{"compound": "elemental silicon-I", "system": "Zn at a substitutional site paired with the O interstitial, charge -1, spin 1/2, about Cs symmetry, nucleus: Si with 4 Si at 2.36 to 2.37 Å, 5.56 Å from the atom with the most spin", "method": "PBEsol on HSE06 geometries", "remark": "the isotropic part lacks core polarization", "Fermi-contact hyperfine coupling a for silicon-29 [MHz]": -32.7, "anisotropic ²⁹Si hyperfine constant b (A∥ = a + 2b) [MHz]": -5.13}
{"compound": "reaction Ni(dmap)* → Ni* + dmap* on Ni/Si-terminated NiSi(111)", "system": "dmap: 1-dimethylamino-2-propoxide", "method": "harmonic transition-state theory on rev-vdW-DF2", "remark": "this method missed its lab check on barriers", "decadic logarithm of the forward rate coefficient in s⁻¹ at 200 °C": 1.7, "decadic logarithm of the forward rate coefficient in s⁻¹ at 300 °C": 3.7, "decadic logarithm of the forward rate coefficient in s⁻¹ at 400 °C": 5.1, "log10 of the reverse rate coefficient in s⁻¹ per surface site at 300 °C, for unit coverages of the reacting species": 6.7}
{"compound": "CH3C(CH)C(CH2)CH3* → CH3C(CH)C(CH)CH3* + H* on Ru(10-11)", "method": "RPBE//rev-vdW-DF2", "remark": "not checked against measurements", "Δ_rE for separately adsorbed species [eV]": -0.52}
{"compound": "clean Mo(110)", "system": "reaction triazole → C2H2N3* + H* (by C-H scission; triazole = 1,2,4-triazole), 10 Pa gas pressure, 1.12 nm² cell", "method": "transition-state theory on optB88-vdW//r²SCAN+rVV10", "remark": "r2SCAN+rVV10 missed its lab check on sticking probabilities; with estimated vibrations", "log10 k_fwd (k_fwd in s⁻¹, adsorbed reactant) at 250 °C": 6.3}
{"compound": "low-density a-InGaZnO4 (ρ = 4.75 g/cm³)", "system": "O atom (neighbours Ga at 1.82 Å (which has 3 O), Zn at 1.96 Å (4 O), In at 2.06 Å (4 O); 2.75 Å from the defect) at an O vacancy holding one H (charge 0; as H on metal; the missing O was bonded to 2 In and 1 Ga; nearest metals Ga at 1.8 Å, In at 2.2 Å, In at 2.4 Å, Ga at 3.3 Å and Zn at 3.3 Å)", "method": "r2SCAN", "remark": "not checked against measurements; a learned potential made the glass; it may ionize in a larger cell; this form is never the stable one in HSE06", "A_iso(¹⁷O) [MHz]": -66.6, "smallest-magnitude principal component of the oxygen-17 hyperfine interaction [MHz]": -60.3, "intermediate-magnitude ¹⁷O A-tensor principal component [MHz]": -61.0, "¹⁷O hyperfine coupling A_zz (largest-magnitude principal value) [MHz]": -78.6}
{"compound": "Ge-H bond scission by HF in Ge(GeH3)2(OH)-H (a Ge model cluster) in water", "system": "3 additional explicit water molecules, 1 M etchant, associative pathway, not the lowest path found", "method": "LC-ωPBE-D3(BJ)/SMD//B3LYP-D4", "remark": "this method missed its lab check; ωB97M-V's barriers for Ge and SiGe are far above those from measured etch rates", "maximum Gibbs energy rise from the reactants or any minimum to a later transition state at 25 °C [kJ/mol]": 131.2}
{"compound": "(0001) face of beta-Si3N4 carrying 6.0 NH2 sites and 6.0 NH sites per nm²", "system": "band of the skeletal bend at N bonded to two C and Hf (mixed with the skeletal bend at Hf bonded to five N; 3 modes per cell) at the reacting site after the step N-H* + Hf(NEtMe)4 → N-Hf(NEtMe)3* + HNEtMe, cell area 1.5 nm²", "method": "rev-vdW-DF2", "remark": "such values missed their lab check in r2SCAN+rVV10; the product may have lower forms", "intensity-weighted ⟨ν̃_harm⟩ [cm^-1]": 422}
{"compound": "4H-SiC(0001):H (1 H per top Si)", "system": "etch step (*C)3SiH + NF2(g) → (*C)3Si• + NHF2(g) (NF2• taking H), 0.98 nm² surface cell", "method": "RPBE//r²SCAN+rVV10", "remark": "r2SCAN+rVV10 missed its lab check on barriers; on the hexagonally stacked one of this polytype's two terraces; semilocal DFT tends to lower or remove radicals' barriers", "activation barrier relative to the adsorbed reactants [eV]": 0.76, "ΔE‡ measured from the separated reactants [eV]": 0.80, "activation energy of the reverse reaction starting from the adsorbed products [eV]": 0.21, "overall activation barrier including desorption (largest uphill energy difference from any state to a later one) [eV]": 0.80}